Compound & Symmetry & Theory & net magnetization [Bohr magnetons per atom] \\
\hline
PdF4 & R-3 & DFT-r2SCAN & 0.00 \\
LiZrSe₂ & P-3m1, trigonal & r²SCAN+rVV10 & 0.00 \\
thallium calcium bromide & Cmcm, orthorhombic & r²SCAN+rVV10 & 0.00 \\
strontium bromide & P2₁/m, monoclinic & DFT-r2SCAN & 0.00 \\
2H-molybdenum disulphide & P6₃/mmc, hexagonal & r²SCAN+rVV10 & 0.00 \\
iron trifluoride & I4/mcm, tetragonal & r²SCAN+U & 0.00 \\
Mg₃V₂O₅ & P2, monoclinic & r²SCAN+U & 0.00 \\
TlGa3 & Pmmn & DFT-r2SCAN & 0.00 \\